Computed values

Li$_4$AlCr$_3$O$_8$ (P2/m, no. 10) / r²SCAN+U / magnetic moment 0.00 μB per atom